Calculated properties

With TASK, we obtain for ordered In0.5Al0.5P0.25As0.75 (Cmm2) a hole effective mass (harmonic mean over directions) of 0.251 m0.
Calculations on the Ca-Mg-Ni compound Ca2MgNi2 (Immm) with HSE06 hybrid DFT yield a near-Fermi-level density of states (DOS, window half-width ≈ 0.2 eV) of 0.371 states/eV per atom.
Calculations on the (100) surface of In5N2P2Sb (I-4m2) (5.9 Å film) with DFT (PBEsol) yield a work function φ of 4.41 eV.
Calculations on the (110) surface of Pt2Au (I4/mmm) (5.9 Å film) with HSE06 hybrid DFT (remark: doubtful: it includes the strain energy of another functional's geometry) yield a surface energy of 1.66 J/m².
Calculations on the (10-11) surface of Ti-Cr compound Ti7Cr6 (R-3m) (film 4.1 angstroms in thickness) with r2SCAN meta-GGA yield a surface energy of 2.59 J/m².
With DFT (PBEsol), we obtain for the Yb-Zn-Sn compound YbZnSn (P63mc) (remark: doubtful) a near-Fermi-level density of states (DOS, window half-width ≈ 0.2 eV) of 2.052 states/eV per atom.
With vdW-DF-cx, we obtain for the Ca-Pt-Ga compound Ca3Pt4Ga2 (C2/m) (remark: doubtful: it includes the strain energy of another functional's geometry) a formation enthalpy of -0.85 eV atom⁻¹.
Calculations on the gadolinium aluminate perovskite (100) surface (Pnma) (film 10.6 angstroms in thickness) with EV93 yield a largest on-site spin moment of 6.758 μB.
Calculations on the (110) surface of CaYPt2 (P4/mmm) (12.2 Å film) with HSE06 hybrid DFT yield a work function φ of 3.10 eV.
Calculations on the (11-20) surface of Ba2Ag2AsSb (P-6m2) (9.4 Å film) with HSE06 hybrid DFT (remark: doubtful: it includes the strain energy of another functional's geometry) yield a surface energy of 0.67 J/m².
With MS2, we obtain for the neutral fluorine vacancy in potassium hexafluoroosmate(V) (KOsF6) (R-3) (24-atom cell, μi = μi(pure element)) (remark: doubtful: it includes the strain energy of another functional's geometry) a defect formation enthalpy ΔHf of 4.22 eV.
Calculations on the (100) surface of dinickel silicide (Ni2Si) (P4/nmm) (film 15.3 angstroms in thickness) with r²SCAN+rVV10 yield a surface energy of 2.30 J/m².
Calculations on the strontium actinium iron oxide SrAcFeO4 (I4mm) with r2SCAN meta-GGA yield a lattice parameter along the a axis of 3.888 Å and a c of 13.10 Å.
Calculations on the neutral lanthanum vacancy in lanthanum silver copper arsenide La2AgCu3As4 (P-4m2) (30-atom cell, μi = μi(pure element)) with r²SCAN+D3(BJ)-ATM (remark: doubtful: it includes the strain energy of another functional's geometry) yield a defect formation enthalpy ΔHf of 4.10 eV.
With SOGGA, we obtain for the Ce2SeF4 (10-11) surface (R-3m) (film 3.5 angstroms in thickness) a largest on-site spin moment of 0.959 μB.
With r2SCAN meta-GGA, we obtain for Sn substituting for Co (site 2 of 2) in C14 TaCo2 (P63/mmc) (1 in 24) a near-Fermi-level density of states (DOS, window half-width ≈ 0.4 eV) of 1.149 states/eV per atom, an electron spin polarization in an energy window around EF of -17.96 %, a net spin magnetic moment per cell of 40.12 μB and a largest on-site spin moment of 1.761 μB.